Compound; Case; Method; Remark; Result
the gas-phase reaction [Ga(OH)]2 → 2 Ga(OH); -; a collision-limit estimate on r2SCAN-D4//PBE0-D3(BJ); not checked against measurements; "maximum possible log10 k∞ at 200 °C, k∞ in s⁻¹ 4.7; maximum possible log10 k∞ at 300 °C, k∞ in s⁻¹ 7.0; maximum possible log10 k∞ at 400 °C, k∞ in s⁻¹ 8.6"
gas-phase reaction NiMe2(tmeda) → NiMe(tmeda) + Me; tmeda: tetramethylethylenediamine; a collision-limit estimate on PBE0-D3(BJ); not checked against measurements; "maximum possible log10 k∞ at 200 °C, k∞ in s⁻¹ -0.3; maximum possible log10 k∞ at 300 °C, k∞ in s⁻¹ 3.2; maximum possible log10 k∞ at 400 °C, k∞ in s⁻¹ 5.6"
gas-phase reaction SbMe2(vinyl) → SbMe2 + vinyl; -; a collision-limit estimate on ωB97M(2)//PBE0-D3(BJ); not checked against measurements; "maximum possible log10 k∞ at 200 °C, k∞ in s⁻¹ -12.9; maximum possible log10 k∞ at 300 °C, k∞ in s⁻¹ -7.4; maximum possible log10 k∞ at 400 °C, k∞ in s⁻¹ -3.5"
gas-phase reaction As(tBu)Cl2 → AsCl2 + tBu; -; a collision-limit estimate on ωB97M-V//PBE0-D3(BJ); not checked against measurements; "maximum possible log10 k∞ at 200 °C, k∞ in s⁻¹ -6.2; maximum possible log10 k∞ at 300 °C, k∞ in s⁻¹ -1.7; maximum possible log10 k∞ at 400 °C, k∞ in s⁻¹ 1.5"
gas-phase reaction AlMe2Cl(SMe2) → AlMe2Cl + Me2S; -; a collision-limit estimate on r2SCAN-D4//PBE0-D3(BJ); not checked against measurements; "maximum possible log10 k∞ at 200 °C, k∞ in s⁻¹ 8.5; maximum possible log10 k∞ at 300 °C, k∞ in s⁻¹ 10.2; maximum possible log10 k∞ at 400 °C, k∞ in s⁻¹ 11.4"
the gas-phase reaction Ti(NHEt)(NMe2)3 → Ti(NMe2)3 + NHEt; -; a collision-limit estimate on r2SCAN-D4//PBE0-D3(BJ); not checked against measurements; "maximum possible log10 k∞ at 200 °C, k∞ in s⁻¹ -18.9; maximum possible log10 k∞ at 300 °C, k∞ in s⁻¹ -12.2; maximum possible log10 k∞ at 400 °C, k∞ in s⁻¹ -7.5"
the gas-phase reaction LaCp3(CO) → LaCp3 + CO; -; a collision-limit estimate on ωB97M(2)//PBE0-D3(BJ); not checked against measurements; maximum possible log10 k∞ at 200 °C, k∞ in s⁻¹ 12.6
the gas-phase reaction Ti(NMe2)3(OH) → Ti(NMe2)2(OH) + NMe2; -; a collision-limit estimate on CCSD(T)//PBE0-D3(BJ); not checked against measurements; "maximum possible log10 k∞ at 200 °C, k∞ in s⁻¹ -17.4; maximum possible log10 k∞ at 300 °C, k∞ in s⁻¹ -10.9; maximum possible log10 k∞ at 400 °C, k∞ in s⁻¹ -6.3"
gas-phase reaction SiF4(NMe3) → SiF4 + NMe3; -; a collision-limit estimate on PBE0-D3(BJ); "not checked against measurements; at the collision or kT/h limit"; maximum possible log10 k∞ at 200 °C, k∞ in s⁻¹ 13.0
the gas-phase reaction ZrCl3(iPr-amd) → ZrCl3 + iPr-amd; iPr-amd: N,N'-diisopropylacetamidinato; a collision-limit estimate on CCSD(T)//PBE0-D3(BJ); not checked against measurements; "maximum possible log10 k∞ at 200 °C, k∞ in s⁻¹ -32.0; maximum possible log10 k∞ at 300 °C, k∞ in s⁻¹ -22.9; maximum possible log10 k∞ at 400 °C, k∞ in s⁻¹ -16.5"
gas-phase reaction Ga(C5Me5) → Ga + C5Me5; -; a collision-limit estimate on ωB97M(2)//PBE0-D3(BJ); not checked against measurements; "maximum possible log10 k∞ at 200 °C, k∞ in s⁻¹ -19.4; maximum possible log10 k∞ at 300 °C, k∞ in s⁻¹ -12.9; maximum possible log10 k∞ at 400 °C, k∞ in s⁻¹ -8.3"
gas-phase reaction WCl4(OiPr)2 → WCl3(OiPr)2 + Cl; -; a collision-limit estimate on ωB97M(2)//PBE0-D3(BJ); "not checked against measurements; the functionals disagree widely"; "maximum possible log10 k∞ at 200 °C, k∞ in s⁻¹ -10.7; maximum possible log10 k∞ at 300 °C, k∞ in s⁻¹ -5.7; maximum possible log10 k∞ at 400 °C, k∞ in s⁻¹ -2.2"
the gas-phase reaction ZnMe(OSiH3) → ZnMe + OSiH3; -; a collision-limit estimate on ωB97M(2)//PBE0-D3(BJ); not checked against measurements; "maximum possible log10 k∞ at 200 °C, k∞ in s⁻¹ -33.8; maximum possible log10 k∞ at 300 °C, k∞ in s⁻¹ -24.8; maximum possible log10 k∞ at 400 °C, k∞ in s⁻¹ -18.5"
gas-phase reaction Al(hmds)3 → Al(hmds)2 + hmds; hmds: bis(trimethylsilyl)amido; a collision-limit estimate on r2SCAN-D4//PBE0-D3(BJ); not checked against measurements; "maximum possible log10 k∞ at 200 °C, k∞ in s⁻¹ -23.7; maximum possible log10 k∞ at 300 °C, k∞ in s⁻¹ -15.3; maximum possible log10 k∞ at 400 °C, k∞ in s⁻¹ -9.5"
gas-phase reaction GeCl3(NHMe) → GeCl3 + NHMe; -; a collision-limit estimate on CCSD(T)//PBE0-D3(BJ); not checked against measurements; "maximum possible log10 k∞ at 200 °C, k∞ in s⁻¹ -18.0; maximum possible log10 k∞ at 300 °C, k∞ in s⁻¹ -11.6; maximum possible log10 k∞ at 400 °C, k∞ in s⁻¹ -7.0"
gas-phase reaction CoI(CO)4 → CoI(CO)3 + CO; -; a collision-limit estimate on PBE0-D3(BJ); "not checked against measurements; a ground state's spin is unsure; at the collision or kT/h limit"; "maximum possible log10 k∞ at 200 °C, k∞ in s⁻¹ 13.0; maximum possible log10 k∞ at 300 °C, k∞ in s⁻¹ 13.1; maximum possible log10 k∞ at 400 °C, k∞ in s⁻¹ 13.1"